(10-10)-oriented CrRhAs surface (#189), 22.1 Å thin film by PBEsol (remark: not the ground state) → magnetization M 1.14 μ_B/atom
Ni4SnSiO8 (F-43m) by LDA → magnetization M 0.57 μ_B/atom
CrMn2Ni (P4/mmm), (110) surface, 8.2 Å film by optB88-vdW (remark: doubtful) → magnetization M 1.06 μ_B/atom
Pr2Ag2O5 (#12) by r2SCAN+SOC → magnetization M 0.36 μ_B/atom
Rh6CoPt2 (#12) by r2SCAN → magnetization M 0.51 μ_B/atom
(0 1 0)-oriented Ti5TaCo6 surface (#65), 6.3 Å thin film by r2SCAN+rVV10 (remark: doubtful) → magnetization M 0.13 μ_B/atom
NiPSe3 (nickel phosphorus triselenide) (#148), 2D sheet, number of layers: 1 by r2SCAN+D3(BJ) (remark: not the ground state) → magnetization M 0.40 μ_B/atom
(0 0 1)-oriented RhNi3 surface (#59), 8.8 Å thin film by r2SCAN → magnetization M 0.92 μ_B/atom